With PBEsol, we obtain for the W_Si defect in wurtzite-derived BeSiN2 (1 of 16 replaced) a M_tot per cell of 2 μ_B. With r2SCAN, we obtain for the W_Ti defect in PtNb2Ti (space group #131) (1 of 8 replaced) a near-Fermi-level density of states (DOS, window half-width ≈ 0.4 eV) of 0.856 states/eV per atom. With BEEF-vdW, we obtain for PdNiCo6Fe6 (space group #38) a near-Fermi-level density of states (DOS, window half-width ≈ 0.4 eV) of 0.872 states/eV per atom, a spin polarisation in the vicinity of the Fermi level of -61.21 % and a maximum site-projected spin moment of 2.762 μ_B. Calculations on TaTi3Ge2Si6 (space group #21) with r2SCAN yield a near-Fermi-level density of states (DOS, window half-width ≈ 0.4 eV) of 0.269 states/eV per atom. Calculations on the (100) surface of Cs2MgSnTe4 (space group I-42m) (9.0 Å film) with TASK yield an EA of 3.3 eV. Calculations on the Sb_Bi defect in Bi2AgPt (space group #164) (1 of 18 replaced) with LDA yield a near-Fermi-level density of states (DOS, window half-width ≈ 0.4 eV) of 0.385 states/eV per atom. With PBEsol, we obtain for ordered In0.5Ga1.5NAs (space group #160) an a of 3.633 Å, a lattice parameter c of 37.17 Å, a volumetric mass density of 5.884 g/cc, an average nearest-neighbor distance of 2.173 Å and a minimum distance between any two atoms of 1.942 Å. Calculations on Pb substituting for Si in Pd5Si (space group Cmcm) (1 in 6) with mBEEF (remark: doubtful: it includes the strain energy of another functional's geometry) yield a substitution energy E_sub of 2.4 eV. With SOGGA, we obtain for the Tl_Ga defect in Ga2In9Mg (space group #123) (1 of 4 replaced) (remark: doubtful: it includes the strain energy of another functional's geometry) a substitution energy E_sub of 0.1 eV. With EV93, we obtain for a (10-10)-oriented GaIrV surface (space group #189) (18.6 Å slab) a workfunction of 4.0 eV. Calculations on a film, in (101) orientation, of CoFe4Si (roughly 11 angstroms thick, using the ordered phase's crystallographic axes) with PBEsol yield a magnetic moment per atom of 1.7 μ_B/atom. With PBEsol, we obtain for AgCuMgI4 (space group #82) a speed of sound (longitudinal, polycrystalline) of 2.367 km s⁻¹, a transverse elastic wave velocity in the polycrystal of 1.261 km s⁻¹ and a Debye temperature derived from elastic moduli of 130.4 K.